Simulation summary

| formula | space group | method | result |
|---|---|---|---|
| K2SF6 | Fm-3m | HLE17 | average electron effective mass 2.26 m₀ |
| Ca2AuAg | Fm-3m | PET-OMAD-S (machine-learned potential) | enthalpy of formation -0.5 eV per atom |